Calculated properties

transition-state theory on r2SCAN+rVV10 gives a single Cu adatom on W(110) under 1.5% of biaxial compression (remark: not checked against measurements) a rate per path of hopping in the easiest direction (25 °C) of 4.4e+06 s⁻¹, a rate per path of hopping in the easiest direction (100 °C) of 5.2e+07 s⁻¹, a rate per path of hopping in the easiest direction (250 °C) of 8.6e+08 s⁻¹ and a rate per path of hopping in the easiest direction (400 °C) of 4.1e+09 s⁻¹.